* orthorhombic K₂AuCuO₄ (Amm2): SevenNet-0 (machine-learned potential) lowest q = 0 optical phonon frequency ν_opt (minus sign if imaginary) 70.21 cm-1
* trigonal Ga₃P₂As (P3m1): LDA lowest q = 0 optical phonon frequency ν_opt (minus sign if imaginary) 60.35 cm-1